InAl3P2Sb2 (C2); HLE16; harmonic average of the effective mass of holes over crystal directions 0.297 m0
CdZn5O6 (Pm), substitutional Y on the Zn site (Y_{Zn}) (site 4 of 5), substitution level 1/10; DFT-LDA (remark: doubtful: it includes the strain energy of another functional's geometry); substitution energy -3.79 eV
CuGaAl(100) surface (P4/nmm), 4.1 Å thick film; r2SCAN+D3(BJ); surface energy 1.42 J m⁻²
HfCo2Ga5(100) surface (I4/mmm), 3.9 Å thick film; GGA-PBEsol; electron work function 4.40 eV
Tl4InBr5 (I4/m), (100) surface, 20.7 Å film; GGA-PBEsol; surface energy 0.10 J m⁻²
BaMnPtO6 (P312); GGA-PBEsol; VRH shear modulus G 36.82 GPa; VRH Young's modulus 98.38 GPa; C11 203.1 GPa; C12 117.8 GPa; C13 57.97 GPa; C33 106.6 GPa
BaMg2AgZn(100) surface (I4mm), 4.6 Å thick film; GGA-PBEsol; electron work function 2.90 eV
In2Ga3As2Sb3(100) surface (Imm2), 6.5 Å thick film; PET-OMAD-S+D3(BJ) (machine-learned potential); surface energy 0.76 J m⁻²